tetragonal W5RuNi2 (space group P-4m2, #115) by r2SCAN+rVV10 -> heat of formation 0.11 eV/atom
hexagonal ErAgIn (space group P-62m, #189) by MACE-MPA-0 (machine-learned potential) -> heat of formation -0.39 eV/atom
cubic Rb2NbI6 (space group Fm-3m, #225) by PET-MAD-S 1.6 (machine-learned potential) -> heat of formation -1.25 eV/atom
tetragonal Sr2Ni3ZnGe4 (space group P-4m2, #115) by DFT (r2SCAN) -> heat of formation -0.46 eV/atom
tetragonal YAgSe2 (space group P-42_1m, #113) by DFT (r2SCAN) -> heat of formation -1.45 eV/atom
rhombohedral Mg3CdHfO6 (space group R3m, #160) by DFT (LDA) (remark: doubtful: it includes the strain energy of another functional's geometry) -> heat of formation -2.60 eV/atom
tetragonal Y3Sc2Ga2N7 (space group I4/mmm, #139) by PET-OMat-S+D3(BJ) (machine-learned potential) -> heat of formation -1.36 eV/atom
MgZn2Te3 (space group Cm) by hybrid DFT (HSE06) -> heat of formation -0.74 eV/atom
Co3PdTe8 (space group C2/m) by DFT (r2SCAN) -> heat of formation -0.22 eV/atom
tetragonal YSc2Sb3 (space group I4/mmm, #139) by vdW-DF-cx -> heat of formation -1.07 eV/atom
orthorhombic Ba2SrY3Ag3In3 (space group Imm2, #44) by SevenNet-0 (machine-learned potential) -> heat of formation -0.28 eV/atom
monoclinic Pt2Sn3 (space group P2_1/m, #11) by MS-PBEl (remark: doubtful: it includes the strain energy of another functional's geometry) -> heat of formation -0.48 eV/atom